crystal & space group & case & functional & remark & defect formation energy [eV] \\
\hline
Ga3N2P & I-4m2 & neutral Ga vacancy (next to 4 N), 30-atom cell, from the pure elements & PBEsol+D3 & doubtful: it includes the strain energy of another functional's geometry & 5.06 \\